Computed values

## a-Al2O3 with a surface OH coverage of 7.2 per nm², MoCl5 adsorbed on a full inhibitor layer of acetylacetone (enol) (bound by Hacac + OH* → C5H7O2* + H2O; 3.6 per nm²), A = 1.11 nm² per cell
transition-state theory on rev-vdW-DF2//r²SCAN+rVV10 results
remark: not checked against measurements; one patch of a glass that a learned potential made; the adsorbed precursor is ionized, so this holds only at about one per cell; the slab has a lower form; with estimated vibrations
Arrhenius activation energy of molecular desorption (400 °C): 0.66 eV
log10 of the rate constant of molecular desorption in s⁻¹ (250 °C): 10.1
log10 of the rate constant of molecular desorption in s⁻¹ (400 °C): 11.6
log10 of the rate constant of molecular desorption in s⁻¹ (550 °C): 12.5

## a-SiO2 with a surface OH coverage of 4.1 per nm², MoO2Cl2 adsorbed on a full inhibitor layer of HCOOH (bound by HCOOH + OH* → CHO2* + H2O; 4.1 per nm²), less one molecule per cell,, A = 1.45 nm² per cell
transition-state theory on r²SCAN+rVV10 results
remark: not checked against measurements; one patch of a glass that a learned potential made; the slab has a lower form; with estimated vibrations
Arrhenius activation energy of molecular desorption (400 °C): 1.02 eV
log10 of the prefactor of molecular desorption in s⁻¹ (400 °C): 18.0
log10 of the rate constant of molecular desorption in s⁻¹ (250 °C): 8.1
log10 of the rate constant of molecular desorption in s⁻¹ (400 °C): 10.3
log10 of the rate constant of molecular desorption in s⁻¹ (550 °C): 11.7